Task: estimate the r2SCAN result for a Zn atom (bonded to 4 O; 2.67 Å from the defect) at an O vacancy (charge +2; the missing O was bonded to 1 In, 1 Ga and 1 Zn; nearest metals In at 2.5 Å, Zn at 2.7 Å, Ga at 2.8 Å, Zn at 3.0 Å and In at 3.1 Å) in amorphous InGaZnO4 of low density (5.24 g/cm³) (remark: not checked against measurements; a learned potential made the glass; without the cell's charged background, about 0.2 eV higher per unit of positive charge; with the core hole its sign may differ).
Answer: initial-state ΔBE(Zn 1s) vs. the Zn mean in the defect-free film 0.32 eV and ΔEB(Zn 1s, initial state) with respect to the same site in the defect-free cell 0.27 eV

Q: What does r2SCAN give for a Zn atom (bonded to 4 O; 3.18 Å from the defect) at an O vacancy (charge +2; the missing O was bonded to 2 In and 2 Zn; nearest metals Zn at 1.7 Å, In at 2.6 Å, Ga at 3.0 Å, Zn at 3.1 Å and Zn at 3.2 Å) in amorphous In-Ga-Zn oxide (In:Ga:Zn = 1:1:2) (remark: not checked against measurements; a learned potential made the glass; includes a lasting rearrangement of the glass; without the cell's charged background, about 0.2 eV higher per unit of positive charge; with the core hole its sign may differ)?
A: The initial-state ΔBE(Zn 1s) vs. the Zn mean in the defect-free film is 0.29 eV and the ΔEB(Zn 1s, initial state) with respect to the same site in the defect-free cell is 0.07 eV.

Q: What does r2SCAN give for a Zn atom (bonded to 4 O; 3.19 Å from the defect) at an O vacancy (charge +2; the missing O was bonded to 4 Zn; nearest metals Zn at 2.0 Å, Zn at 2.4 Å, Zn at 2.4 Å, Zn at 2.5 Å and Zn at 3.2 Å) in amorphous In-Zn-O with In:Zn = 1:5 (remark: not checked against measurements; a learned potential made the glass; includes a lasting rearrangement of the glass; without the cell's charged background, about 0.2 eV higher per unit of positive charge; with the core hole its sign may differ)?
A: The initial-state ΔBE(Zn 1s) vs. the Zn mean in the defect-free film is 0.10 eV and the ΔEB(Zn 1s, initial state) with respect to the same site in the defect-free cell is 0.21 eV.

Task: estimate the r2SCAN result for a Zn atom (bonded to 4 O; 3.58 Å from the defect) at an O vacancy holding two H (charge 0; as two H on metals; the missing O was bonded to 1 In and 3 Zn; nearest metals Zn at 2.1 Å, Zn at 2.1 Å, Zn at 2.3 Å, In at 2.3 Å and Zn at 3.2 Å) in amorphous In-Zn-O with In:Zn = 1:3 (remark: not checked against measurements; a learned potential made the glass; with the core hole its sign may differ).
Answer: initial-state ΔBE(Zn 1s) vs. the Zn mean in the defect-free film -0.14 eV and ΔEB(Zn 1s, initial state) with respect to the same site in the defect-free cell 0.10 eV

Task: estimate the r2SCAN result for a Zn atom (bonded to 4 O; 2.48 Å from the defect) at an O vacancy (charge 0; the missing O was bonded to 1 In, 1 Ga and 1 Zn; nearest metals Ga at 1.4 Å, In at 1.8 Å, Zn at 2.5 Å, In at 3.5 Å and In at 3.5 Å) in amorphous In-Ga-Zn-O (In:Ga:Zn = 1:1:4) (remark: not checked against measurements; a learned potential made the glass; with the core hole its sign may differ).
Answer: initial-state ΔBE(Zn 1s) vs. the Zn mean in the defect-free film 0.34 eV and ΔEB(Zn 1s, initial state) with respect to the same site in the defect-free cell 0.41 eV

Task: estimate the r2SCAN result for a Zn atom (bonded to 4 O; 3.65 Å from the defect) at an O vacancy (charge +2; the missing O was bonded to 3 In and 1 Ga; nearest metals Ga at 2.2 Å, In at 2.3 Å, In at 2.4 Å, In at 2.5 Å and Zn at 3.2 Å) in amorphous In-Ga-Zn-O (In:Ga:Zn = 3:1:2) (remark: not checked against measurements; a learned potential made the glass; without the cell's charged background, about 0.2 eV higher per unit of positive charge; with the core hole its sign may differ).
Answer: initial-state ΔBE(Zn 1s) vs. the Zn mean in the defect-free film 0.53 eV and ΔEB(Zn 1s, initial state) with respect to the same site in the defect-free cell 0.18 eV

Q: What does r2SCAN give for a Zn atom (bonded to 4 O; 2.00 Å from the defect) at an O vacancy (charge 0; the missing O was bonded to 2 In and 1 Zn; nearest metals In at 1.7 Å, Zn at 2.0 Å, In at 2.2 Å, In at 3.1 Å and Zn at 3.8 Å) in amorphous In-Zn-O with In:Zn = 1:1 (remark: not checked against measurements; a learned potential made the glass; with the core hole its sign may differ)?
A: The initial-state ΔBE(Zn 1s) vs. the Zn mean in the defect-free film is 0.30 eV and the ΔEB(Zn 1s, initial state) with respect to the same site in the defect-free cell is 0.47 eV.

Q: What does r2SCAN give for a Zn atom (bonded to 4 O; 2.58 Å from the defect) at interstitial H (charge +1; as a hydroxyl; nearest metals Ga at 2.4 Å, Ga at 2.5 Å, Ga at 2.5 Å, Zn at 2.6 Å and Zn at 2.7 Å) in amorphous Ga-Zn-O with Ga:Zn = 1:1 (remark: not checked against measurements; a learned potential made the glass; without the cell's charged background, about 0.2 eV higher per unit of positive charge; with the core hole its sign may differ)?
A: The initial-state ΔBE(Zn 1s) vs. the Zn mean in the defect-free film is 0.52 eV and the ΔEB(Zn 1s, initial state) with respect to the same site in the defect-free cell is 0.23 eV.

Task: estimate the r2SCAN result for a Zn atom (bonded to 5 O; 3.98 Å from the defect) at an O vacancy holding one H (charge -1; as H on metal; the missing O was bonded to 2 Ga and 1 Zn; nearest metals Zn at 1.6 Å, Ga at 1.8 Å, Zn at 3.0 Å, Ga at 3.2 Å and Zn at 3.3 Å) in amorphous Ga-Zn-O with Ga:Zn = 1:2 (remark: not checked against measurements; a learned potential made the glass; metals trap two of the electrons, and in HSE06 such forms are almost never as stable as charge +1; without the cell's charged background, about 0.2 eV higher per unit of positive charge; with the core hole its sign may differ).
Answer: initial-state ΔBE(Zn 1s) vs. the Zn mean in the defect-free film -0.07 eV and ΔEB(Zn 1s, initial state) with respect to the same site in the defect-free cell 0.10 eV

Q: What does r2SCAN give for a Zn atom (bonded to 3 O; to 4 O without the defect; 2.04 Å from the defect) at an O vacancy (charge 0; the missing O was bonded to 1 In and 3 Zn; nearest metals In at 1.9 Å, Zn at 2.0 Å, Zn at 2.5 Å, Zn at 2.6 Å and Zn at 3.3 Å) in amorphous In-Zn-O with In:Zn = 1:2 (remark: not checked against measurements; a learned potential made the glass; the structure isn't a minimum in HSE06; includes a lasting rearrangement of the glass; with the core hole its sign may differ)?
A: The initial-state ΔBE(Zn 1s) vs. the Zn mean in the defect-free film is 0.48 eV and the ΔEB(Zn 1s, initial state) with respect to the same site in the defect-free cell is 0.82 eV.

Q: What does r2SCAN give for a Zn atom (with a share of the trapped electrons; neighbours O at 1.94 and 2.00 Å; nearest metal Zn at 2.43 Å; 2.22 Å from the defect) at an O vacancy holding one H (charge -1; as H on metal; the missing O was bonded to 4 Zn; nearest metals Zn at 1.7 Å, Zn at 2.1 Å, Zn at 2.2 Å, Zn at 2.7 Å and Ga at 3.1 Å) in amorphous Ga-Zn-O with Ga:Zn = 1:5 (remark: not checked against measurements; a learned potential made the glass; it may ionize in a larger cell; metals trap two of the electrons, and in HSE06 such forms are almost never as stable as charge +1; without the cell's charged background, about 0.2 eV higher per unit of positive charge; with the core hole its sign may differ)?
A: The initial-state ΔBE(Zn 1s) vs. the Zn mean in the defect-free film is 0.47 eV and the ΔEB(Zn 1s, initial state) with respect to the same site in the defect-free cell is -0.08 eV.

Q: What does r2SCAN give for a Zn atom (bonded to 4 O; 3.54 Å from the defect) at an O vacancy holding one H (charge -1; as H on metal; the missing O was bonded to 2 In and 2 Zn; nearest metals Zn at 1.8 Å, In at 2.0 Å, Zn at 2.3 Å, In at 2.7 Å and In at 3.7 Å) in amorphous In-Ga-Zn-O (In:Ga:Zn = 5:1:6) (remark: not checked against measurements; a learned potential made the glass; it may ionize in a larger cell; metals trap two of the electrons, and in HSE06 such forms are almost never as stable as charge +1; without the cell's charged background, about 0.2 eV higher per unit of positive charge; with the core hole its sign may differ)?
A: The initial-state ΔBE(Zn 1s) vs. the Zn mean in the defect-free film is -0.32 eV and the ΔEB(Zn 1s, initial state) with respect to the same site in the defect-free cell is -0.15 eV.

Task: estimate the r2SCAN result for a Zn atom (bonded to 4 O; 3.31 Å from the defect) at interstitial H (charge -1; as a hydroxyl; nearest metals Zn at 2.3 Å, Ga at 2.4 Å, Zn at 2.9 Å, In at 2.9 Å and Ga at 3.0 Å) in amorphous In-Ga-Zn-O (In:Ga:Zn = 1:2:1) (remark: not checked against measurements; a learned potential made the glass; metals trap two of the electrons, and in HSE06 such forms are almost never as stable as charge +1; includes a lasting rearrangement of the glass; without the cell's charged background, about 0.2 eV higher per unit of positive charge; with the core hole its sign may differ).
Answer: initial-state ΔBE(Zn 1s) vs. the Zn mean in the defect-free film 0.12 eV and ΔEB(Zn 1s, initial state) with respect to the same site in the defect-free cell 0.01 eV

Q: What does r2SCAN give for a Zn atom (neighbours O at 1.97, 1.97, 1.99 and 2.11 Å; nearest metal In at 3.09 Å) in amorphous In-Ga-Zn-O (In:Ga:Zn = 3:1:1) (pristine structure from quench run 3) (remark: not checked against measurements; a learned potential made the glass)?
A: The initial-state ΔBE(Zn 1s) vs. the Zn mean in the defect-free film is -0.12 eV.

Q: What does r2SCAN give for a Zn atom (bonded to 4 O; 2.05 Å from the defect) at an O vacancy (charge +2; the missing O was bonded to 2 In, 1 Ga and 1 Zn; nearest metals Zn at 2.0 Å, Ga at 2.4 Å, In at 2.4 Å, In at 2.4 Å and Zn at 3.2 Å) in amorphous In-Ga-Zn-O (In:Ga:Zn = 2:1:2) (remark: not checked against measurements; a learned potential made the glass; includes a lasting rearrangement of the glass; without the cell's charged background, about 0.2 eV higher per unit of positive charge; with the core hole its sign may differ)?
A: The initial-state ΔBE(Zn 1s) vs. the Zn mean in the defect-free film is 0.81 eV and the ΔEB(Zn 1s, initial state) with respect to the same site in the defect-free cell is 0.40 eV.

Task: estimate the r2SCAN result for a Zn atom (bonded to 4 O; 3.10 Å from the defect) at an O vacancy holding one H (charge -1; as H on metal; the missing O was bonded to 1 In, 1 Ga and 2 Zn; nearest metals Zn at 1.6 Å, In at 2.0 Å, In at 2.2 Å, Zn at 2.3 Å and Ga at 3.0 Å) in amorphous In-Ga-Zn-O (In:Ga:Zn = 4:2:3) (remark: not checked against measurements; a learned potential made the glass; it may ionize in a larger cell; metals trap two of the electrons, and in HSE06 such forms are almost never as stable as charge +1; without the cell's charged background, about 0.2 eV higher per unit of positive charge; with the core hole its sign may differ).
Answer: initial-state ΔBE(Zn 1s) vs. the Zn mean in the defect-free film -0.15 eV and ΔEB(Zn 1s, initial state) with respect to the same site in the defect-free cell -0.22 eV

Q: What does r2SCAN give for a Zn atom (bonded to 4 O; 3.74 Å from the defect) at an O vacancy (charge 0; the missing O was bonded to 3 In; nearest metals In at 1.6 Å, In at 2.0 Å, In at 2.3 Å, In at 3.6 Å and In at 3.6 Å) in amorphous In-Zn-O with In:Zn = 2:1 (remark: not checked against measurements; a learned potential made the glass; it may ionize in a larger cell; with the core hole its sign may differ)?
A: The initial-state ΔBE(Zn 1s) vs. the Zn mean in the defect-free film is 0.06 eV and the ΔEB(Zn 1s, initial state) with respect to the same site in the defect-free cell is -0.05 eV.

Task: estimate the r2SCAN result for a Zn atom (bonded to 4 O; 3.95 Å from the defect) at interstitial H (charge -1; as a hydroxyl; nearest metals Zn at 2.5 Å, Zn at 2.6 Å, Zn at 2.6 Å, In at 2.9 Å and In at 2.9 Å) in amorphous In-Ga-Zn-O (In:Ga:Zn = 5:1:3) (remark: not checked against measurements; a learned potential made the glass; metals trap two of the electrons, and in HSE06 such forms are almost never as stable as charge +1; includes a lasting rearrangement of the glass; without the cell's charged background, about 0.2 eV higher per unit of positive charge; with the core hole its sign may differ).
Answer: initial-state ΔBE(Zn 1s) vs. the Zn mean in the defect-free film -0.13 eV and ΔEB(Zn 1s, initial state) with respect to the same site in the defect-free cell -0.03 eV

Task: estimate the r2SCAN result for a Zn atom (bonded to 4 O; 3.38 Å from the defect) at interstitial H (charge -1; as a hydroxyl; nearest metals Zn at 2.5 Å, Zn at 2.6 Å, Zn at 2.7 Å, Ga at 2.8 Å and Ga at 2.8 Å) in amorphous In-Ga-Zn-O (In:Ga:Zn = 1:3:6) (remark: not checked against measurements; a learned potential made the glass; metals trap two of the electrons, and in HSE06 such forms are almost never as stable as charge +1; without the cell's charged background, about 0.2 eV higher per unit of positive charge; with the core hole its sign may differ).
Answer: initial-state ΔBE(Zn 1s) vs. the Zn mean in the defect-free film -0.20 eV and ΔEB(Zn 1s, initial state) with respect to the same site in the defect-free cell 0.04 eV

Q: What does r2SCAN give for a Zn atom (bonded to 4 O; 2.69 Å from the defect) at interstitial H (charge -1; as a hydroxyl; nearest metals Ga at 2.4 Å, In at 2.5 Å, In at 2.6 Å, Zn at 2.7 Å and In at 3.0 Å) in amorphous In-Ga-Zn-O (In:Ga:Zn = 2:1:1) (remark: not checked against measurements; a learned potential made the glass; it may ionize in a larger cell; metals trap two of the electrons, and in HSE06 such forms are almost never as stable as charge +1; without the cell's charged background, about 0.2 eV higher per unit of positive charge; with the core hole its sign may differ)?
A: The initial-state ΔBE(Zn 1s) vs. the Zn mean in the defect-free film is -0.11 eV and the ΔEB(Zn 1s, initial state) with respect to the same site in the defect-free cell is -0.24 eV.

Task: estimate the r2SCAN result for a Zn atom (bonded to 3 O; to 4 O without the defect; 3.40 Å from the defect) at an O vacancy holding two H (charge 0; as two H on metals; the missing O was bonded to 3 Ga; nearest metals Ga at 1.6 Å, Ga at 2.0 Å, Ga at 2.1 Å, Ga at 3.5 Å and Ga at 3.5 Å) in amorphous Ga-Zn-O with Ga:Zn = 5:1 (remark: not checked against measurements; a learned potential made the glass; with the core hole its sign may differ).
Answer: initial-state ΔBE(Zn 1s) vs. the Zn mean in the defect-free film 0.34 eV and ΔEB(Zn 1s, initial state) with respect to the same site in the defect-free cell 0.49 eV

Q: What does r2SCAN give for a Zn atom (bonded to 5 O; 2.60 Å from the defect) at interstitial H (charge +1; as a hydroxyl; nearest metals Ga at 2.3 Å, Zn at 2.6 Å, Ga at 2.9 Å, In at 3.1 Å and Ga at 3.2 Å) in amorphous In-Ga-Zn oxide (In:Ga:Zn = 2:2:1) (remark: not checked against measurements; a learned potential made the glass; includes a lasting rearrangement of the glass; without the cell's charged background, about 0.2 eV higher per unit of positive charge; with the core hole its sign may differ)?
A: The initial-state ΔBE(Zn 1s) vs. the Zn mean in the defect-free film is 0.42 eV and the ΔEB(Zn 1s, initial state) with respect to the same site in the defect-free cell is -0.03 eV.